Computed values

| crystal | space group | case | functional | result |
|---|---|---|---|---|
| IrTi7 | I4/mmm | - | r2SCAN | density 6.691 g/cm³; mean distance to the nearest neighbour 2.723 Å; lattice constant a 4.504 Å; lattice constant c 12.90 Å; shortest distance from Ir to another atom 2.699 Å |
| Cs3TcO4 | I-42m | - | HSE06 | density 4.696 g/cm³; mean distance to the nearest neighbour 2.244 Å; lattice constant a 6.681 Å; lattice constant c 8.883 Å; mean distance from the Tc site to its 4 nearest neighbours 1.796 Å |
| RhNi7 | Fm-3m | biaxial ε_∥ = -0.8%, (001) plane | PBEsol | density 9.865 g/cm³; mean distance to the nearest neighbour 2.468 Å; shortest distance from Rh to its first shell of neighbours 2.468 Å; longest distance from Rh to its first shell of neighbours 2.489 Å; strain normal to the (001) plane 0.936 % |
| Sc2Pt8P | P4/mmm | - | r2SCAN | density 16.20 g/cm³; mean distance to the nearest neighbour 2.641 Å; lattice constant a 3.959 Å; lattice constant c 10.99 Å; mean distance from the P site to its 8 nearest neighbours 2.451 Å |
| ordered Ba2HgAs0.5P1.5 | P1 | P1 ordering, 44% unlike pairs | HSE06 | density 5.975 g/cm³; mean distance to the nearest neighbour 2.886 Å; lattice constant a 9.010 Å; lattice constant b 8.928 Å; lattice constant c 9.168 Å |
| Nb3Pb2 | P4/mbm | - | r2SCAN | density 10.99 g/cm³; mean distance to the nearest neighbour 2.837 Å; lattice constant a 7.523 Å; lattice constant c 3.700 Å; mean distance from the Pb site to its 9 nearest neighbours 2.912 Å |
| Pb2Hg3Te5 | I-4m2 | - | PBEsol | density 7.016 g/cm³; mean distance to the nearest neighbour 2.892 Å; lattice constant a 4.730 Å; lattice constant c 35.00 Å; mean distance from the Pb site to its 4 nearest neighbours 3.114 Å |
| NbVRu3Si2 | R3m | - | r2SCAN | density 8.193 g/cm³; mean distance to the nearest neighbour 2.519 Å; lattice constant a 4.158 Å; lattice constant c 20.43 Å; mean distance from the Si site to its first shell of neighbours 2.754 Å |
| Cu2Bi | P6_3/mmc | - | r2SCAN | density 10.48 g/cm³; mean distance to the nearest neighbour 2.737 Å; lattice constant a 4.727 Å; lattice constant c 5.504 Å; mean distance from the Bi site to its 11 nearest neighbours 2.912 Å |
| CsNbCl3 | P6_3/mmc | - | PBEsol | density 4.162 g/cm³; mean distance to the nearest neighbour 2.729 Å; lattice constant a 7.677 Å; lattice constant c 5.193 Å; mean distance from the Nb site to its 6 nearest neighbours 2.556 Å |
| Pb3CdS4 | R-3m | - | PBEsol | density 7.436 g/cm³; mean distance to the nearest neighbour 2.863 Å; lattice constant a 4.085 Å; lattice constant c 39.96 Å; mean distance from the S site to its 6 nearest neighbours 2.890 Å |
| ordered RbMg0.5Zn0.5F3 | Fm-3m | - | PBEsol | density 4.572 g/cm³; mean distance to the nearest neighbour 2.198 Å; lattice constant a 8.164 Å; mean distance from the Zn site to its 6 nearest neighbours 2.061 Å |
| FeNi2B | Pnma | - | PBEsol | density 8.228 g/cm³; mean distance to the nearest neighbour 2.022 Å; lattice constant a 5.229 Å; lattice constant b 6.572 Å; lattice constant c 4.323 Å; mean distance from the Ni site to its 2 nearest neighbours 2.012 Å |
| ordered BiIn0.5Ga0.5CO | P3m1 | - | PBEsol | density 8.680 g/cm³; mean distance to the nearest neighbour 2.159 Å; lattice constant a 3.562 Å; lattice constant c 11.47 Å; mean distance from the Bi site to its 6 nearest neighbours 2.530 Å |
| CsGeBr3 | P4/mmm | - | r2SCAN | density 4.330 g/cm³; mean distance to the nearest neighbour 3.002 Å; lattice constant a 5.540 Å; lattice constant c 5.564 Å; mean distance from the Ge site to its 6 nearest neighbours 2.774 Å |
| CaHgPH | P6_3mc | - | PBEsol | density 6.160 g/cm³; mean distance to the nearest neighbour 2.176 Å; lattice constant a 4.217 Å; lattice constant c 9.543 Å; mean distance from the Hg site to its first shell of neighbours 1.822 Å |